First-principles data

Calculations on Th2Se5 (Pbcn) with r²SCAN yield an energy of formation of -1.78 eV per atom. Calculations on CaAlGe (P-6m2) with r²SCAN yield a net moment of 0.00 μB per atom. Calculations on LuIr2Ge2 (I4/mmm) with r²SCAN yield a net moment of 0.00 μB per atom. With r²SCAN, we obtain for Na2TlTaSe4 (Fmm2) a density of 5.53 g/cm³ and a cohesive energy of 3.80 eV/atom. With HSE06, on the structure from r²SCAN, we obtain for BiZn2O2(PO4) (Pnma) an electronic permittivity in HSE06 of 3.61. Calculations on Pd5TlAs (P4/mmm) with GGA-PBEsol yield a phonon-limited resistivity at 300 K along the best direction of 9.62 μΩ cm, a ratio of the highest to the lowest resistivity by direction of 1.60, a phonon-limited resistivity at 77 K by Ziman's formula of 2.40 μΩ cm, a rise of the phonon-limited resistivity with temperature at 300 K of 0.35 % per K, a Drude lifetime of the electrons at 300 K of 38.7 fs and a plasma energy in PBEsol of 3.14 eV. With r²SCAN+rVV10, we obtain for PbS (I41/amd) a density of 7.68 g/cm³, an energy above competing phases of 21 meV/atom and a cohesive energy of 3.74 eV/atom. Experiment gives PbS (Fm-3m) a cohesive energy of 574.2 kJ/mol (298.15 K, atomisation enthalpy at 298 K). Experiment gives PbS (galena, Fm-3m) a density of 7.596 g/cm³ (calculated from lattice constants, X-ray cell). With r²SCAN+rVV10, we obtain for BaAs (Fm-3m) an energy of formation of -0.93 eV per atom. Calculations on Nb3SBr7 (P3m1) with r²SCAN+rVV10 yield a net moment of 0.00 μB per atom. Calculations on Rb2CdSiTe4 (I-42m) with HSE yield a theoretical least direct gap of 2.02 eV. With the Bethe-Salpeter equation (on r²SCAN's bands), we obtain for K2NaH3 (P-3m1) a binding energy of the lowest singlet exciton by the Bethe-Salpeter equation of 1.052 eV, a height of the first bright exciton above the lowest singlet of 0.000 meV, a total oscillator strength of the first bright exciton of 8.85 per nm³, a best-polarised oscillator strength of the first bright exciton of 13.3 per nm³ and a height of the lowest singlet exciton above the lowest triplet of 380.4 meV. With r²SCAN+D4, we obtain for SbOBr (Pnma) a volume of 25.9 Å³ per atom. With HSE, we obtain for Cs3OCl (P63/mmc) a theoretical least direct gap of 3.19 eV. With r²SCAN, we obtain for Mg3SbN (Pm-3m) a volume of 16.5 Å³ per atom. Calculations on MgPt3H (Pm-3m) with GGA-PBE yield a net moment of 0.00 μB per atom. With r²SCAN, we obtain for SrAl2Se4 (Cccm) a volume of 27.1 Å³ per atom.